First-principles data

| Formula | Symmetry | System | Method | Remark | Result |
|---|---|---|---|---|---|
| 4H-silicon carbide | - | fluorine–scandium defect pair (F_C–Sc_Si), 4H polytype, charge +1, spin 1/2, on the hexagonal site of C and the quasi-cubic site of Si, about Cs symmetry, nucleus: C with 4 Si at 1.85 to 1.91 Å and 1 Sc at 2.94 Å, 1.85 Å from the atom with the most spin | r2SCAN on HSE06 geometries | - | net spin within the atom's Voronoi cell 0.071 electrons |
| HZO (HfZrO4) | #7 | carbon–fluorine defect pair (C_O–F_O), polar orthorhombic phase, Hf and Zr in alternate (001) planes, charge -2, spin 1/2, on the O site with 1 Hf and 2 Zr at a mean 2.11 Å and the O site with 2 Hf and 2 Zr at a mean 2.19 Å, about C1 symmetry, nucleus: C with 2 Zr at 2.09 to 2.15 Å and 2 Hf at 2.12 to 2.14 Å, part of the defect, 4.67 Å from the atom with the most spin | r2SCAN on HSE06 geometries | - | net spin within the atom's Voronoi cell 0.000 electrons |
| diamond cubic Si | Fd-3m | Bi on Si's site next to interstitial Si, charge 0, spin 1/2, about Cs symmetry, nucleus: Si with 3 Si at 2.29 to 2.34 Å and 1 Bi at 2.53 Å, part of the defect, 2.53 Å from the atom with the most spin | DFT-HSE06 | - | net spin within the atom's Voronoi cell 0.006 electrons; l = 0 projected spin population in the atom's PAW sphere -0.001 electrons; p-projected spin magnetization within the atom's PAW sphere -0.002 electrons; integrated d spin density inside the atomic PAW sphere 0.002 electrons |
| diamond-cubic germanium | #227 | substitutional iron (Fe_Ge), at the measured lattice, charge -2, spin 2, about D2d symmetry, nucleus: Ge with 4 Ge at 2.44 to 2.45 Å, 6.18 Å from the atom with the most spin, mean of 8 alike | DD-PBE0 on HSE06 geometries | - | net spin within the atom's Voronoi cell 0.015 electrons |
| sapphire (aluminum oxide) | - | germanium–zirconium defect pair (Ge_Al–Zr_Al), charge -1, spin 1/2, about C3 symmetry, nucleus: O with 4 Al at 1.81 to 2.02 Å, 4.2 Å from the atom with the most spin, mean of 3 alike | r2SCAN on HSE06 geometries | - | net spin within the atom's Voronoi cell 0.003 electrons |
| diamond (carbon) | - | substitutional chromium (Cr_C), charge -1, spin 1/2, about D2d symmetry, nucleus: C with 4 C at 1.53 to 1.55 Å, 3.91 Å from the atom with the most spin, mean of 4 alike | r2SCAN on HSE06 geometries | - | net spin within the atom's Voronoi cell 0.002 electrons |
| zinc-blende GaP | F-43m | Te on P's site next to a vacancy of P, charge +1, spin 1/2, about C1 symmetry, nucleus: Ga with 3 P at 2.36 to 2.44 Å and 1 Ga at 2.70 Å, 3.74 Å from the atom with the most spin | DFT-HSE06 | this charge is never the stable one | net spin within the atom's Voronoi cell 0.056 electrons; l = 0 projected spin population in the atom's PAW sphere 0.015 electrons; p-projected spin magnetization within the atom's PAW sphere 0.025 electrons; integrated d spin density inside the atomic PAW sphere 0.009 electrons |
| zircon-type hafnium orthosilicate | - | lanthanum–vacancy defect pair (La_Hf–Va_O), charge +2, spin 1/2, about C1 symmetry, nucleus: La with 7 O at 2.28 to 2.44 Å, part of the defect, 4.83 Å from the atom with the most spin | DFT-HSE06 | the defect's images may have set the spin's place | net spin within the atom's Voronoi cell 0.004 electrons; l = 0 projected spin population in the atom's PAW sphere 0.001 electrons; p-projected spin magnetization within the atom's PAW sphere 0.003 electrons |